First-principles data

Al₃O₃N in R3̄m, 600 K
functional: r2SCAN meta-GGA
lattice thermal conductivity: 18 W/(m K)
isotopically pure lattice thermal conductivity: 18 W/(m K)
lattice thermal conductivity in 100 nm grains: 12 W/(m K)
lattice thermal diffusivity: 4.5 mm²/s
isochoric heat capacity: 4.01 MJ/(m³ K)
heat capacity weighted anharmonic linewidth percent of frequency: 1.6

SrSc₂S₄ in Pnma, 300 K
functional: r2SCAN meta-GGA
lattice thermal conductivity: 3.8 W/(m K)
isotopically pure lattice thermal conductivity: 3.8 W/(m K)
lattice thermal conductivity in 100 nm grains: 2.8 W/(m K)
lattice thermal diffusivity: 2.2 mm²/s
isochoric heat capacity: 1.74 MJ/(m³ K)
heat capacity weighted anharmonic linewidth percent of frequency: 1.4